According to DFT (r2SCAN), near-interfacial Si-site C in the SiO₂/4H-SiC(112̄0) system (layer: amorphous SiO₂, distance from interface 2: 0.6 Å, bonded atoms: 1 C + 3 O) (remark: one site in one model; one charge is only metastable; the same calculation in HSE06 missed its lab check) has an Et − Ev (+1/0), 4H-SiC of -0.03 eV.